Computed values

Q: What does r2SCAN give for an O atom (neighbours Zn at 1.94 Å (which has 4 O), Zn at 1.98 Å (4 O), In at 2.14 Å (5 O), In at 2.49 Å (6 O); 2.4 Å from the defect) at interstitial H (charge -1; as H on metal; nearest metals Zn at 1.7 Å, In at 1.9 Å, Zn at 2.2 Å, In at 2.5 Å and Zn at 2.9 Å) in amorphous InZnO_x (In/Zn = 1/3) (remark: not checked against measurements; a learned potential made the glass; usually not the lowest form at this charge; without the cell's charged background, about 0.2 eV higher per unit of positive charge; with the core hole its sign may differ)?
A: The initial-state O 1s core-level binding energy shift relative to the O average in the defect-free film is -0.46 eV and the initial-state contribution to the O 1s binding energy shift, referenced to the same atom with no defect present is -0.61 eV.

Task: estimate the rev-vdW-DF2 result for an ordered monolayer of the amine C12H27N (R-NH2 → RNH2*, R = dodecyl) on bare Ti(0001) (5.39 molecules per nm², 2 per cell) (remark: this kind of calculation missed its lab check; r2SCAN+rVV10's magnetism here may be an artefact; such changes were mostly too negative; without spin, though the layer may be magnetic; its size may be too small, as electrons may leak into the layer).
Answer: change in work function after coating (Δφ) -2.92 eV